Task: estimate the r2SCAN result for C interstitial at the asymmetric Σ17 (1 -5 5)/(-7 -1 1) grain boundary in bcc Mo (misorientation 61.9°) (MLIP stability rank 3/64 (rank 1 most stable), solute coverage 0.71 atoms/nm²) (remark: not checked against measurements).
Answer: impurity segregation energy from the most stable site in the molybdenum bulk (negative if the impurity is bound) -1.82 eV